Computed values

compound	symmetry	case	method	remark	E_form [eV]
ScZnAlO4	Imma	neutral aluminum on the scandium site, 28-atom cell, from the pure elements	PET-OMat-S (machine-learned potential)	-	0.9
Ga3As2Sb	Cm	neutral gallium vacancy (site 1 of 6), 36-atom cell, from the pure elements	DFT-PBEsol	doubtful	2.7
ordered W0.25Mo0.75S1.5Se0.5	P3m1	neutral tungsten on the molybdenum site (site 2 of 3), 36-atom cell, from the pure elements	DFT-PBE	doubtful: it includes the strain energy of another functional's geometry	0.1
FeB-type TiSi	-	neutral silicon vacancy, 32-atom cell, Si-rich	DFT-PBEsol	-	3.0
rutile GeO2	P42/mnm	neutral H interstitial, 24-atom cell, Ge-rich	DFT-PBEsol	-	1.6
YCo3B2	P6/mmm	neutral yttrium vacancy, 36-atom cell, from the pure elements	MACE-MPA-0 (machine-learned potential)	-	3.1
Pd2Si	Pnma	neutral palladium on the silicon site, 24-atom cell, Pd-rich	DFT-PBE	doubtful: it includes the strain energy of another functional's geometry	0.6
Ge4STe3	Pm	neutral Ge vacancy (next to 1 S and 5 Te), 32-atom cell, from the pure elements	DFT-r2SCAN	-	0.4